First-principles data

gaseous SiF3(hmds)⁻, doublet, anion of: (bis(trimethylsilyl)amino)trifluorosilane / ωB97X-D3(BJ) (remark: the ion is at best metastable) / central Si partial charge (Hirshfeld): 0.28 e / lowest F Hirshfeld atomic charge: -0.29 e / most positive F net atomic charge by Hirshfeld partitioning: -0.23 e / Hirshfeld charge on the bis(trimethylsilyl)amido ligand: -0.47 e / Hirshfeld-partitioned spin population of the central Si atom: 0.65 / lowest Hirshfeld spin population on a single F atom: 0.02